Calculated properties

We ran DFT-PBEsol on LiZrNbN3 in Imm2 and found that its cell volume per atom is 10.6 A^3/atom.
We ran DFT-HSE06 on Zn3SeS2 in R3m and found that its computed smallest valence-to-conduction band separation at the same k-point is 2.76 eV.
When Hg6TaTe4F9 in P3m1 is calculated with DFT-r2SCAN, the computed energy band gap is 2.31 eV.
We ran DFT-r2SCAN on SrZn in Pnma and found that its calculated density is 4.04 g/cm³ and its cohesive energy is 1.83 eV atom⁻¹.
When CaZn2Ga2 in I4/mmm is calculated with DFT-PBEsol, the cell volume per atom is 18.4 A^3/atom.
We ran DFT-PBEsol on Sc2AlSi3 in Amm2 and found that its cell volume per atom is 16.4 A^3/atom.
We ran DFT-r2SCAN on LiCa2PdH6 in P4/mmm and found that its calculated density is 3.32 g/cm³, its energy relative to competing phases is 49 meV/atom, its cohesive energy is 2.92 eV atom⁻¹ and its electronic DOS g(EF) is 0.14 per eV per atom.
When InTa3Se6 in P-62m is calculated with DFT-r2SCAN, the net magnetic moment μ is 0.00 μB/atom.
When Rb2Ti6O13 in C2/m is calculated with DFT-HSE06, the computed energy band gap is 4.67 eV.
We ran PBEsol, at 300 K with vibrations on LiTi3N4 in C2/m and found that its vibrationally corrected PBEsol equilibrium volume at 300 K is 9.24 A^3/atom.
We ran r2SCAN, of the electrons alone, at long wavelengths on SnICl in Pmn21 and found that its linear birefringence is 0.280 and its index of refraction is 2.478.
When scheelite-type LuAsO4 is calculated with PBE0, the E_f is -2.45 eV atom⁻¹.
We ran DFT-r2SCAN on LaGaN2 in I-42d and found that its calculated density is 6.77 g/cm³, its energy relative to competing phases is 146 meV/atom and its cohesive energy is 5.05 eV atom⁻¹.
We ran a fit to the RPA's screening (on r2SCAN's bands) on NaLi2Br3 in Cmc21 and found that its range-separation parameter is 1.13 Å⁻¹.
When Cs2Nb3Sn5Br in P-3m1 is calculated with DFT-r2SCAN, the ωp,mid/ωp,min is 12.3.
We ran r2SCAN+rVV10, averaged at 300 K on CaSb2O4 in C2/m and found that its mean hole effective mass mh* is 1.41 m₀.